Calculated properties

Task: estimate the LAK on r²SCAN geometries result for an O atom (bonded to 3 Ga; 3.01 Å from the defect) at an O vacancy holding two H (charge +2; as one H on metal and a hydroxyl; the missing O was bonded to 2 Ga and 2 Zn; nearest metals Ga at 1.8 Å, Zn at 2.2 Å, Ga at 2.3 Å, Zn at 2.5 Å and Ga at 3.2 Å) in gallium zinc oxide (amorphous, 5 Ga per 1 Zn) (remark: such values missed their lab check; a learned potential made the glass).
Answer: nuclear quadrupole coupling constant C_Q of ¹⁷O 5.60 MHz

Q: What does r2SCAN give for N at the coincidence-site interface joining Ru(0001) to TiN(001) (one solute atom per 1.01 nm², matched at 16:11 surface cells, rotated by 4.3°, TiN strained by 3.1% and -0.2%) (remark: this method missed its lab check; an idealized interface, with no sites tried inside the TiN)?
A: The Rice-Wang ΔW_sep per solute, solute retained on the cleaved Ru surface (< 0 embrittling) is -1.92 eV and the segregation-induced change in ideal work of fracture per unit area, solute ending up on the Ru fracture surface is -0.30 J m-2.

Task: estimate the rev-vdW-DF2 result for an ordered monolayer of the alkyne C6H10 (R-C≡CH → RCC* + ½ H2, R = butyl) on (100) face of bare copper (4.51 molecules per nm², 2 per cell) (remark: this kind of calculation missed its lab check).
Answer: monolayer height, measured from the uncoated surface's highest atom to the molecules' highest atom with H omitted 6.0 angstrom

Q: What does r2SCAN give for substitutional Zr on the Si site paired with an O self-interstitial in quartz (silica) in P3_221, trigonal (charge -2) (remark: such values missed their lab check)?
A: The initial-state O 1s core-level binding energy shift relative to the pristine crystal for an atom 5.5 Å from the defect center is -2.75 eV.

Q: What does r²SCAN on r²SCAN+rVV10 geometries give for a Cl atom (bonded to Si of the surface; one of 2 alike) of reacted SnCl4 (split into Cl2Sn (on Si) and 2 × Cl (on Si)) on clean Si(100)-p(2×2) with buckled dimers (coverage 0.85 per nm²) (remark: other products may be lower)?
A: The atoms-in-molecules (AIM) charge on Cl in the ground state is -0.77 e, the final-state partial charge on Cl from Bader analysis, including the charge of the core hole is -0.04 e and the increase in the adsorbate's Bader electron population with the core hole (an overestimate of the charge transfer) is 0.18.

Q: What does r2SCAN give for an ordered alloy with Fe substituting for 1 of 8 Ga atoms in gallium nitride (GaN) in P6_3mc, hexagonal (wurtzite structure, neutral Ga7FeN8 cell of symmetry P3m1, in tension along [0001], other stresses relaxed)?
A: The min. Ga-N distance at max. stress (neighbors defined at zero strain) is 1.95 angstrom, the maximum Ga–N bond length at peak stress (bonds as defined in the unstrained crystal) is 2.26 angstrom, the min. Fe-N distance at max. stress (neighbors defined at zero strain) is 1.98 angstrom and the maximum Fe–N bond length at peak stress (bonds as defined in the unstrained crystal) is 2.19 angstrom.

Q: What does harmonic transition-state theory on r²SCAN+rVV10//rev-vdW-DF2 give for the loss of one I atom from adsorbed Al(CH3)I2 to the Mo(111) surface, leaving Al(CH3)I* and I* (remark: the same calculation in rev-vdW-DF2 missed its lab check on barriers)?
A: The log10 of the forward rate coefficient in s⁻¹ at 200 °C is 11.2, the log10 of the forward rate coefficient in s⁻¹ at 300 °C is 11.4, the log10 of the forward rate coefficient in s⁻¹ at 400 °C is 11.5, the log10(k_rev/s⁻¹) at 300 °C, per site at unit coverages is 5.5 and the log10 of the reaction probability per gas-surface collision at 300 °C is 0.0.

Q: What does r²SCAN with HSE06 band edges give for substitutional Pt on the Zn site in indium gallium zinc oxide (ZnInGaO4) in R3m, rhombohedral (remark: a further charge may be stable)?
A: The most positive stable charge state is 3 e and the lowest thermodynamically stable charge state is 0.00 e.

Task: estimate the CCSD(T)//ωB97X-D3(BJ) result for GeCl4 + Si2H6 → GeHCl3 + SiH3SiH2Cl (gas-phase ligand exchange) (remark: not checked against measurements).
Answer: ΔH of reaction at 298 K -25.4 kJ/mol

Q: What does r2SCAN give for Ca/Zr co-substituted Al0.75Sc0.25N in the layered hexagonal phase, kept flat, with cation-site fractions of 4.17% and 4.17%, respectively (stress-free, one quasi-random Al32Sc12Zr2Ca2N48 cell) (remark: not checked against measurements)?
A: The unit-cell parameter a is 3.449 angstrom and the cell length c is 4.319 angstrom.

Task: estimate the harmonic transition-state theory on RPBE//rev-vdW-DF2 result for the reaction Ru(PhEt)* → Ru* + PhEt* on Ru(10-15) (PhEt: ethylbenzene) (remark: the barrier may be too low, as DFT didn't follow the whole path).
Answer: log10 of the forward rate coefficient in s⁻¹ at 200 °C 1.8, log10 of the forward rate coefficient in s⁻¹ at 300 °C 3.7, log10 of the forward rate coefficient in s⁻¹ at 400 °C 5.1 and log10(k_rev/s⁻¹) at 300 °C, per site at unit coverages 4.9

Q: What does r²SCAN+rVV10 + SOC give for Se_i (intralayer) in free-standing monolayer 2H-MoSe2 (remark: the same atoms are lower as another defect; such values missed their lab check)?
A: The (0/−) CTL above the VBM is 1.50 eV, the (0/−) CTL below the CBM is -0.04 eV and the ε(0/-1) vs. vacuum is -3.98 eV.